{"formula": "Ag (metallic silver)", "sg": "#229", "xc": "r2SCAN meta-GGA", "electronic density of states near the Fermi level (within about 0.4 eV) [states/eV per atom]": 0.266}
{"formula": "Sc4AuCuAgCd", "sg": "R3m", "case": "1 + 1 superlattice", "xc": "optPBE-vdW", "electronic density of states near the Fermi level (within about 0.4 eV) [states/eV per atom]": 0.967}
{"formula": "SrCaIr2O6", "sg": "C2/m", "case": "2 + 2 superlattice", "xc": "PBEsol+SOC", "electronic density of states near the Fermi level (within about 0.4 eV) [states/eV per atom]": 0.475, "largest single-site spin moment (m_max) [Bohr magnetons]": 0.056, "max. abs. orbital moment on a single atom [Bohr magnetons]": 0.003}
{"formula": "BaAgS2", "sg": "#63", "xc": "r2SCAN meta-GGA", "electronic density of states near the Fermi level (within about 0.4 eV) [states/eV per atom]": 0.382}
{"formula": "Sc2Ti2GaGe", "sg": "P4mm", "case": "1 + 1 superlattice", "xc": "r2SCAN meta-GGA", "electronic density of states near the Fermi level (within about 0.4 eV) [states/eV per atom]": 0.647, "spin polarization near the Fermi level [%]": -3.30, "largest single-site spin moment (m_max) [Bohr magnetons]": 0.723}
{"formula": "La2FeIrPd2Sb4", "sg": "#11", "case": "2 + 2 superlattice", "xc": "optB88-vdW", "remark": "doubtful: the k-mesh, or the interpolation on it, may be too coarse", "electronic density of states near the Fermi level (within about 0.4 eV) [states/eV per atom]": 0.610}
{"formula": "α′-Ag3In", "sg": "#221", "xc": "DFT (PBEsol)", "electronic density of states near the Fermi level (within about 0.4 eV) [states/eV per atom]": 0.294}
{"formula": "beta-Sn", "sg": "I41/amd", "xc": "PBEsol+D3(BJ)", "electronic density of states near the Fermi level (within about 0.4 eV) [states/eV per atom]": 0.442}
{"formula": "Sc4Cu2ZnAl", "sg": "#166", "xc": "DFT (PBEsol)", "electronic density of states near the Fermi level (within about 0.4 eV) [states/eV per atom]": 0.883}
{"formula": "Zr2WSi2", "sg": "#127", "xc": "MGGAC", "electronic density of states near the Fermi level (within about 0.4 eV) [states/eV per atom]": 0.332}
{"formula": "TiRh4Zn2Al", "sg": "#123", "xc": "DFT (PBEsol)", "electronic density of states near the Fermi level (within about 0.4 eV) [states/eV per atom]": 0.241}
{"formula": "Ca4NiCo3", "sg": "#25", "xc": "r2SCAN meta-GGA", "electronic density of states near the Fermi level (within about 0.4 eV) [states/eV per atom]": 0.688, "spin polarization near the Fermi level [%]": -40.33, "largest single-site spin moment (m_max) [Bohr magnetons]": 1.562}